When CH3CH2CH3 adsorbed on the Si-terminated TaSi2(10-12) surface is calculated with detailed balance with unit sticking on rev-vdW-DF2 (remark: this method missed its lab check on binding energies), the desorption rate constant at 200 °C, log10(k/s⁻¹) is 11.8, the desorption rate constant at 300 °C, log10(k/s⁻¹) is 12.3 and the desorption rate constant at 400 °C, log10(k/s⁻¹) is 12.5.
When the reaction Rh(cod)(Cp)* → Rh(cyclo[CCHCHCHCH])(cod)* + H* on Rh(111) precovered with 1.3 (Cp) per nm² (1.57 nm² cell, cod: 1,5-cyclooctadiene) is calculated with harmonic transition-state theory on RPBE//rev-vdW-DF2 (remark: any barrier to entering the layer is left out; may be too fast, as any rise to the separated fragments isn't counted), the log₁₀ of the reaction probability per gas-surface collision at 300 °C, without blocking by the layer is -13.0.
We ran rev-vdW-DF2 on F in place of one Si atom 2.7 Å below the Si-terminated hexagonal MoSi2(10-11) surface (F relaxes off the site) and found that its perpendicular height of fluorine measured from the outermost atoms of the clean surface is -1.71 Å, its deviation of the fluorine atom from the regular lattice position is 1.36 Å, its shortest F–Si distance is 1.86 Å, its shortest F–Mo distance is 2.27 Å, its Bader effective charge of F is -0.89 e and its maximal displacement magnitude among host atoms is 0.62 Å.
When an O atom (bonded to 1 In, 1 Ga and 2 Zn at 1.94 to 2.18 Å) in a-InGaZnO4 (cooling rate 3 K/ps) (defect-free, quenched sample 4) is calculated with r2SCAN with semicore states (remark: such values missed their lab check; a learned potential made the glass), the ¹⁷O C_Q is 3.33 MHz.